Computed values

According to rev-vdW-DF2, B2 on Ni/Si-terminated NiSi(111) has a d(B_ads–Si_surf), shortest of 1.97 angstrom, a d(B_ads–Ni_surf), shortest of 2.15 angstrom and an adsorbate B–B bond length of 1.63 angstrom. According to rev-vdW-DF2, BC adsorbed on Si-terminated Mo3Si(110) has a d(B_ads–Si_surf), shortest of 2.00 angstrom, a d(B_ads–Mo_surf), shortest of 2.35 angstrom, a d(C_ads–Si_surf), shortest of 1.78 angstrom, a d(C_ads–Mo_surf), shortest of 2.15 angstrom and a d(B–C) in the adsorbate of 1.44 angstrom. At the rev-vdW-DF2 level, BBB adsorbed on Si-terminated MnP-type RhSi(011) (axes b < a < c) shows a d(B_ads–Si_surf), shortest of 1.98 angstrom, a d(B_ads–Rh_surf), shortest of 2.19 angstrom and a maximum B–B bond distance in the adsorbate of 1.65 angstrom. According to rev-vdW-DF2, BC on Si-terminated tetragonal MoSi₂(112) has a d(B_ads–Si_surf), shortest of 1.92 angstrom, a d(B_ads–Mo_surf), shortest of 2.29 angstrom, a d(C_ads–Si_surf), shortest of 1.88 angstrom, a d(C_ads–Mo_surf), shortest of 2.31 angstrom and a d(B–C) in the adsorbate of 1.47 angstrom.